Computed values

| Compound | Case | Theory | Remark | E_seg relative to a substitutional site in bulk Ru (negative if bound) [eV] |
|---|---|---|---|---|
| Al at the (11-23)[1-100] symmetric tilt grain boundary of hcp Ru | substituting for Ru 3.1 Å from the boundary plane, one solute atom per 0.83 nm² | r2SCAN | this method missed its lab check | -0.23 |